Computed values

G0W0 from r2SCAN + r2SCAN relaxation energies gives interstitial nitrogen (N$_{\mathrm{i}}$) in zinc orthostannate (Zn$_{2}$SnO$_{4}$) (space group P4$_{1}$22, tetragonal) (remark: a lower state may be missing; an unsure finite-size correction; the host's gap may be too narrow; not converged with the cell's size; not checked against measurements) a charge-state transition level (3+/2+) referenced to the VBM of 1.08 eV.
ωB97M-V/C-PCM//B3LYP-D4 gives In–N bond cleavage in In(OH)F(H$_{2}$O)-NHIn(OH)$_{2}$(H$_{2}$O) (a cluster model of InN) by HF together with H$_{3}$O⁺ in aqueous solution (extra explicit H2O: 3, etchant: 1 mol/L, preassociated, pathway: metal binds incoming ligand first) (remark: this method missed its lab check; the metal has fewer neighbors than in many solids, so may react far more easily than its film; the metal may hold too few waters; ωB97M-V's barriers on metals are below measured ones; forms with a further bridge, which can be much lower, were left out) a ΔG‡(25 °C, largest rise from reactants or any earlier minimum) of 62.3 kJ mol⁻¹ and a log10 of the per-bond transition state theory rate in s⁻¹ at 25 °C with 1 M preformed etchant complex of 1.9.